Within r²SCAN+rVV10, Cs3KTl2Br6 (space group C2/m) is found to have a nearest neighbours (K–Br) of 3.30 Å, a nearest neighbours (Tl–Br) of 3.34 Å and a nearest neighbours (Cs–Br) of 3.56 Å. Within r²SCAN+U, α-cobalt pyrophosphate is found to have a nearest neighbours (P–O) of 1.50 Å and a nearest neighbours (Co–O) of 1.98 Å. Within r²SCAN+rVV10, LiIn$_{4}$Cl$_{5}$ (space group I4/m, tetragonal) is found to have a nearest neighbours (Li–Cl) of 2.48 Å and a nearest neighbours (In–Cl) of 2.85 Å. Ti$_{2}$Rh$_{5}$As (space group Pbam, orthorhombic) was studied in DFT-r2SCAN, where its nearest neighbours (Rh–As) equals 2.50 Å and its nearest neighbours (Ti–Rh) equals 2.62 Å. Within r²SCAN+rVV10, Pb$_{7}$SeBr$_{12}$ (space group R$\bar{3}$, rhombohedral) is found to have a nearest neighbours (Pb–Br) of 3.00 Å and a nearest neighbours (Pb–Se) of 3.09 Å. Within r²SCAN+rVV10, Cs$_{4}$H$_{2}$BrCl (space group P2/m, monoclinic) is found to have a nearest neighbours (Cs–H) of 3.18 Å, a nearest neighbours (Cs–Cl) of 3.46 Å and a nearest neighbours (Cs–Br) of 3.53 Å. Within DFT-r2SCAN, Ta$_{5}$Mn$_{4}$P$_{4}$ (space group I4/m, tetragonal) is found to have a nearest neighbours (Mn–P) of 2.29 Å and a nearest neighbours (Ta–P) of 2.57 Å. Mg$_{8}$Cu$_{2}$Al$_{4}$Si$_{7}$ (space group Pm, monoclinic) was studied in DFT-r2SCAN, where its nearest neighbours (Cu–Si) equals 2.31 Å, its nearest neighbours (Al–Si) equals 2.49 Å, its nearest neighbours (Mg–Si) equals 2.61 Å and its nearest neighbours (Mg–Cu) equals 2.68 Å. Sc$_{2}$MnSi$_{2}$ (space group P4/mbm, tetragonal) was studied in DFT-r2SCAN, where its nearest neighbours (Si–Si) equals 2.43 Å, its nearest neighbours (Mn–Si) equals 2.54 Å and its nearest neighbours (Sc–Si) equals 2.71 Å. Ba$_{2}$LaVO$_{6}$ (space group Fm$\bar{3}$m, cubic) was studied in DFT-r2SCAN, where its nearest neighbours (V–O) equals 1.89 Å, its nearest neighbours (La–O) equals 2.35 Å and its nearest neighbours (Ba–O) equals 3.01 Å. CeHfFe$_{2}$H$_{6}$ (space group R$\bar{3}$m, rhombohedral) was studied in DFT-r2SCAN, where its nearest neighbours (Fe–H) equals 1.61 Å, its nearest neighbours (Hf–H) equals 2.07 Å and its nearest neighbours (Ce–H) equals 2.49 Å. Within r²SCAN+rVV10, HgCdBr$_{3}$ (space group C2/m, monoclinic) is found to have a nearest neighbours (Hg–Br) of 2.57 Å and a nearest neighbours (Cd–Br) of 2.70 Å.